IrCo₃Ni (space group No. 160), (112̄0) surface plane, 6.4 Å thick by r²SCAN → surface formation energy 2.47 J m-2
BiO₂ (space group No. 15), (001) surface plane, 9.3 Å thick by PBEsol → surface formation energy 1.10 J m-2
TaV₄Mo₅ (space group No. 123), (101) surface plane, 9.0 Å thick by r²SCAN+SOC (remark: doubtful: it includes the strain energy of another functional's geometry) → surface formation energy 3.13 J m-2
Ta₃Au₂ (space group No. 139), (001) surface plane, 7.6 Å thick by HSE06 (remark: doubtful: it includes the strain energy of another functional's geometry) → surface formation energy 1.90 J m-2
TlI₃ (space group No. 62), (001) surface plane, 4.8 Å thick by PET-MAD-S 1.6 (machine-learned potential) → surface formation energy 0.09 J m-2
InAsF₆ (space group No. 148), (112̄0) surface plane, 15.2 Å thick by PBEsol → surface formation energy 0.06 J m-2
CaFe₂SiP (space group No. 107), (100) surface plane, 5.8 Å thick by PBEsol → surface formation energy 2.06 J m-2
NiAs-type BaO, (101̄0) surface plane, 6.5 Å thick by r²SCAN → surface formation energy 0.64 J m-2
Pt₅Sn (space group No. 12), (100) surface plane, 12.5 Å thick by MACE-MPA-0 (machine-learned potential) → surface formation energy 1.64 J m-2
anti-ThCr2Si2-type Gd₂BiO₂, (100) surface plane, 3.9 Å thick by PBEsol → surface formation energy 0.94 J m-2
FePt₄Pd₄ (space group No. 139), (110) surface plane, 11.6 Å thick by vdW-DF-cx (remark: doubtful: it includes the strain energy of another functional's geometry) → surface formation energy 2.18 J m-2
NH₄At (space group No. 215), (110) surface plane, 6.2 Å thick by PBEsol → surface formation energy 0.14 J m-2
V₂FePt₃ (space group No. 65), (010) surface plane, 22.6 Å thick by r²SCAN+rVV10 (remark: not the ground state; doubtful: it includes the strain energy of another functional's geometry) → surface formation energy 2.89 J m-2
VMnRuCo (space group No. 216), (110) surface plane, 4.1 Å thick by PBEsol+SOC (remark: doubtful: it includes the strain energy of another functional's geometry) → surface formation energy 2.66 J m-2
Ru₃Co₂ (space group No. 164), (101̄0) surface plane, 6.8 Å thick by r²SCAN (remark: doubtful: it includes the strain energy of another functional's geometry) → surface formation energy 2.55 J m-2
Cd₂HgTe₃ (space group No. 9), (010) surface plane, 6.9 Å thick by Stillinger-Weber (force field) → surface formation energy 0.50 J m-2
MnNi₅Zn₆ (space group No. 71), (001) surface plane, 16.9 Å thick by PET-OMat-S (machine-learned potential) → surface formation energy 1.50 J m-2
Ni3In4 (space group C2/m), (110) surface, 3.9 Å film by r²SCAN → surface formation energy 1.13 J m-2
ordered CuIn₀.₅Al₀.₅Se₂ (space group No. 121), (100) surface plane, 11.3 Å thick by PET-OMat-S (machine-learned potential) → surface formation energy 0.60 J m-2
Ru₂CoNiGe₄ (space group No. 8), (010) surface plane, 5.6 Å thick by HSE06 (remark: doubtful: it includes the strain energy of another functional's geometry) → surface formation energy 1.73 J m-2
Pd₂Al (space group No. 62), (001) surface plane, 3.9 Å thick by PET-OMAD-S (machine-learned potential) → surface formation energy 1.82 J m-2
Rh4CoNi5 (space group C2/m), (110) surface, 10.5 Å film by PET-OMat-S (machine-learned potential) → surface formation energy 2.38 J m-2
orthorhombic antiperovskite Sr₃SiO, (001) surface plane, 14.1 Å thick by mBEEF (remark: doubtful: it includes the strain energy of another functional's geometry) → surface formation energy 0.58 J m-2
ZrWCoSi₂ (space group No. 119), (100) surface plane, 7.5 Å thick by BLYP (remark: doubtful: it includes the strain energy of another functional's geometry) → surface formation energy 1.42 J m-2
Ti₂InN MAX phase, (101̄0) surface plane, 5.3 Å thick by r²SCAN+SOC (remark: doubtful: it includes the strain energy of another functional's geometry) → surface formation energy 2.10 J m-2
Fe₄Pt₃Ni (space group No. 123), (110) surface plane, 7.5 Å thick by PBEsol → surface formation energy 2.54 J m-2
ordered Hf₀.₅Zr₁.₅Au (space group No. 99), (110) surface plane, 4.6 Å thick by LDA (remark: doubtful: it includes the strain energy of another functional's geometry) → surface formation energy 2.09 J m-2
Y₂CoZn (space group No. 225), (110) surface plane, 4.8 Å thick by LDA (remark: doubtful: it includes the strain energy of another functional's geometry) → surface formation energy 1.11 J m-2
CoCrAs₂ (space group No. 31), (100) surface plane, 6.9 Å thick by r²SCAN → surface formation energy 1.35 J m-2
Zr₂AgIn (space group No. 123), (110) surface plane, 6.6 Å thick by vdW-DF-C09 (remark: doubtful: it includes the strain energy of another functional's geometry) → surface formation energy 1.76 J m-2
MgCdHgTe₃ (space group No. 8), (010) surface plane, 4.6 Å thick by LDA (remark: doubtful: it includes the strain energy of another functional's geometry) → surface formation energy 0.35 J m-2
V₂ZnN (space group No. 194), (101̄0) surface plane, 12.4 Å thick by r²SCAN+rVV10 → surface formation energy 2.90 J m-2